| formula | symmetry | method | result |
|---|---|---|---|
| fluorite-type NbH2 | Fm-3m, cubic | r2SCAN | interband imaginary permittivity ε″ at 3 eV 14; interband imaginary permittivity ε″ at 5 eV 4.8 |
| Ag(AsF6)F | Imma | r2SCAN | rate of change of the band gap with pressure 12.2 meV/GPa; computed band gap volume deformation potential -0.10 eV; computed rate of change of the minimum vertical gap with the natural logarithm of volume -0.26 eV; fractional change in magnetic moment per fractional change in volume -0.28; inverse volume compressibility 7.8 GPa |